Computed values

| formula | symmetry | system | method | result |
|---|---|---|---|---|
| FeNi₃ | Imm2, orthorhombic | - | r²SCAN | formation energy -0.03 eV/atom |
| Pr₂Pd₂Cd | P4/mbm, tetragonal | - | r²SCAN | mean Bader charge (Pr) 1.46 e; mean Bader charge (Pd) -1.23 e; mean Bader charge (Cd) -0.47 e |
| Ta₂NiIr | P4/mmm, tetragonal | Mössbauer hyperfine parameters of 193Ir | r²SCAN | isomer shift against Ir metal (Ir) 1.50 mm/s |
| Ba₇In(BO₃)₆ | R3̄, rhombohedral | - | r²SCAN | plasma frequency 0.37 eV; rms Fermi velocity 0.43 ×10⁵ m/s; resistivity times mean free path 178 ×10⁻¹⁶ Ω m²; lowest plasma frequency 0.19 eV; highest plasma frequency 0.43 eV; resistivity times mean free path along best axis 135 ×10⁻¹⁶ Ω m² |